{"compound": "(101) MnK2Cl4Br2 surface", "space_group": "#139", "system": "film thickness 17.0 Å", "method": "PBEsol+DMFT", "largest lasting moment of a d shell in the paramagnet [μB]": 3.301, "largest instantaneous moment of a d shell [μB]": 3.508}